{"formula": "I2O8Pu", "sg": "P21/c, #14", "xc": "r²SCAN+rVV10", "total magnetic moment per atom [μB/atom]": 0.18}
{"formula": "Cl6MnNa2Tl", "sg": "R3, #146", "xc": "r²SCAN+U+rVV10", "Mn spin moment magnitude (with SOC) [Bohr magnetons]": 4.39}
{"formula": "Au4In2Sr3", "sg": "C2/m, #12", "xc": "r²SCAN", "K_0 [GPa]": 53}
{"formula": "ordered CoGa0.5Al0.5", "sg": "P4/mmm, #123", "xc": "r²SCAN", "mean Co spin magnetic moment including the spin polarization it induces [Bohr magnetons]": 0.45}
{"formula": "Ba2NbMoN5", "sg": "Cmc21", "xc": "r²SCAN", "rigidity modulus [GPa]": 35.5, "elastic modulus (E) [GPa]": 94.1, "lateral contraction ratio ν": 0.32, "D_calc [g/cm^3]": 5.87, "K [GPa]": 87.9, "A^U": 2.0}
{"formula": "GaO3Sc", "sg": "Pnma, #62", "xc": "r²SCAN shifted to the HSE06 gap", "n_a(589 nm)": 2.09, "refractive index at 589 nm for light polarized along b": 2.03, "refractive index n in the crystallographic c direction at λ = 589 nm": 2.08}
{"formula": "BaCuGe", "sg": "P213, #198", "xc": "r²SCAN", "closest Cu–Ge contact distance [angstrom]": 2.41, "closest Ba–Cu contact distance [angstrom]": 3.22}
{"formula": "AsBaSr2", "sg": "R3m, #160", "xc": "r²SCAN+rVV10", "K_0 [GPa]": 15}
{"formula": "GaPt2Ti", "sg": "Pmmn, #59", "xc": "r²SCAN", "DOS at E_F [per eV per atom]": 0.61}
{"formula": "Br7Cd2Rb3", "sg": "I4/mmm, #139", "xc": "r²SCAN+SOC", "spin splitting ΔE_VB [meV]": 0.00, "linear-in-k valence-band spin-splitting parameter [eV Å]": 0.00, "conduction-electron spin splitting [meV]": 0.00, "spin-splitting coefficient α for conduction electrons [eV Å]": 0.00}
{"formula": "WFe2", "sg": "P63/mmc", "xc": "r²SCAN", "rigidity modulus [GPa]": 120, "elastic modulus (E) [GPa]": 306, "lateral contraction ratio ν": 0.28, "D_calc [g/cm^3]": 12.7, "K [GPa]": 229, "A^U": 0.04}
{"formula": "AgCl8Cu2Zr", "sg": "P-1, #2", "xc": "r²SCAN+rVV10", "average electron effective mass [m_e]": 9.40}
{"formula": "Ba2Pd2Au15", "sg": "R-3m", "xc": "r²SCAN", "imaginary part of the interband dielectric function at 3 eV": 9.7, "imaginary part of the interband dielectric function at 5 eV": 4.6}
{"formula": "Al2CrHf6", "sg": "P-62m, #189", "xc": "r²SCAN", "maximum local spin magnetic moment μ_spin within a sphere [Bohr magnetons]": 2.53}
{"formula": "Ag4GaZn7", "sg": "P-3m1, #164", "xc": "r²SCAN", "imaginary part of the interband dielectric function at 3 eV": 8.8, "imaginary part of the interband dielectric function at 5 eV": 2.4}
{"formula": "MgSr3Zn2", "sg": "P4/mmm, #123", "xc": "r²SCAN", "ρλ figure of merit along the worst transport axis [×10⁻¹⁶ Ω m²]": 19.1}